Q: What does optB88-vdW//r2SCAN+rVV10 give for the reaction [C4H9S]* + Ru(tmm)(CO)3 → [C4H9S]Ru(tmm)(CO)2* + CO (Ru(tmm)(CO)3 = tricarbonyl(trimethylenemethane)ruthenium) at a full inhibitor layer of butanethiol (bound by BuSH + F* → C4H9S* + HF; 4.2 per nm²) on HfO2 (amorphous, 6.7 surface F per nm²) (A = 1.19 nm² per cell) (remark: not checked against measurements; one patch of a glass that a learned potential made; the slab has a lower form)?
A: The energy change of reaction from isolated reactants to adsorbed products is 1.00 eV and the energy of the separated products relative to the separated reactants is 1.25 eV.

Q: What does r2SCAN+rVV10 give for the reaction SiMe2(C2H4CF3)(NMe2) → C7H15F3NSi* + H* (by C-H scission, on the surface's metal atoms; SiMe2(C2H4CF3)(NMe2) = (dimethylamino)dimethyl(3,3,3-trifluoropropyl)silane) on bare TiN(100) slab (A = 1.16 nm² per cell) (remark: not checked against measurements)?
A: The energy change of reaction from isolated reactants to adsorbed products is -1.26 eV.